First-principles data

AgNiGaF6 (No. 163) by DFT (r2SCAN) -> largest atomic spin magnetic moment 1.780 μB
Sr2CaHf3O9 (P4/mmm), at 4.5 GPa by DFT (LDA) -> calculated bandgap energy 3.60 eV